DFT results

r²SCAN+rVV10 gives Ag2SbSiTe4 (Fmm2) a formation energy per atom of 0.03 eV/atom.
DFT (r2SCAN) gives hexagonal ordered Ge0.5Si0.5 (P-6m2, no. 187) a formation energy per atom of 0.02 eV/atom.
DFT (r2SCAN) gives rhombohedral Ga8Pt6Si (R-3, no. 148) a formation energy per atom of -0.61 eV/atom.
DFT (r2SCAN) predicts that tetragonal Pt4HfCa2Ge3 (P-4m2, no. 115) has a formation energy per atom of -0.92 eV/atom.
DFT (r2SCAN) gives cubic Ga2Pt6B (Fm-3m, no. 225) a formation energy per atom of -0.37 eV/atom.
r²SCAN+U gives hexagonal Fe12LaO19 (P6_3/mmc, no. 194) a formation energy per atom of -1.85 eV/atom.
DFT (r2SCAN) gives monoclinic Cu5Ge4 (C2, no. 5) a formation energy per atom of 0.11 eV/atom.
r²SCAN+rVV10 gives triclinic C28H22CuN8O6 (P-1, no. 2) a formation energy per atom of -0.19 eV/atom.
DFT (r2SCAN) predicts that orthorhombic In6Ni6La (Immm, no. 71) has a formation energy per atom of -0.23 eV/atom.
r²SCAN+U predicts that trigonal Am2PuO6 (P-3m1, no. 164) has a formation energy per atom of -3.32 eV/atom.
r²SCAN+rVV10 predicts that rhombohedral SnPu3Rb3Te8 (R-3m, no. 166) has a formation energy per atom of -1.16 eV/atom.
r²SCAN+U gives rhombohedral VTlFr2F6 (R-3m, no. 166) a formation energy per atom of -2.92 eV/atom.
DFT (r2SCAN) gives cubic AuPdTi6 (Pm-3, no. 200) a formation energy per atom of -0.36 eV/atom.
r²SCAN+rVV10 predicts that monoclinic CeSrBr6 (C2/m, no. 12) has a formation energy per atom of -1.96 eV/atom.
DFT (r2SCAN) gives monoclinic SnPtBa (C2/m, no. 12) a formation energy per atom of -0.90 eV/atom.
r²SCAN+U gives monoclinic NpEuO4 (C2/c, no. 15) a formation energy per atom of -3.36 eV/atom.
DFT (r2SCAN) predicts that L12 Ni3Pt (Pm-3m) has a formation energy per atom of -0.09 eV/atom.
DFT (r2SCAN) gives tetragonal Pt3PdNi2 (P4/mmm, no. 123) a formation energy per atom of -0.12 eV/atom.
r²SCAN+rVV10 gives cubic ReKCl6 (F-43m, no. 216) a formation energy per atom of -1.25 eV/atom.
DFT (r2SCAN) predicts that tetragonal Pt4Nb9Ge (I4/mcm, no. 140) has a formation energy per atom of -0.54 eV/atom.
DFT (r2SCAN) predicts that monoclinic Au7Ag5 (C2/m, no. 12) has a formation energy per atom of -0.07 eV/atom.
DFT (r2SCAN) predicts that ZrZn2Sb (I-4m2) has a formation energy per atom of -0.35 eV/atom.
DFT (r2SCAN) predicts that tetragonal AlIn2Mg5 (I4/mmm, no. 139) has a formation energy per atom of -0.06 eV/atom.
DFT (r2SCAN) predicts that cubic Ga5Cu6Mg2 (Pm-3, no. 200) has a formation energy per atom of -0.19 eV/atom.
DFT (r2SCAN) gives orthorhombic Al2MgSc (Cmcm, no. 63) a formation energy per atom of -0.32 eV/atom.
r²SCAN+rVV10 gives monoclinic Sn3Ag2I8 (C2/m, no. 12) a formation energy per atom of -0.42 eV/atom.
DFT (r2SCAN) predicts that Hf3RuAl3Ge2 (P-62m) has a formation energy per atom of -0.65 eV/atom.
DFT (r2SCAN) gives orthorhombic Al5Ag4Ca2 (Immm, no. 71) a formation energy per atom of -0.24 eV/atom.
r²SCAN+rVV10 predicts that triclinic C24H34O14 (P-1, no. 2) has a formation energy per atom of -0.53 eV/atom.
r²SCAN+rVV10 gives CrS6F2 (C2/m) a formation energy per atom of -0.71 eV/atom.
r²SCAN+U gives WSi2O6 (C2/c) a formation energy per atom of -2.66 eV/atom.
DFT (r2SCAN) gives monoclinic NbPrBa2O6 (P2_1/c, no. 14) a formation energy per atom of -3.27 eV/atom.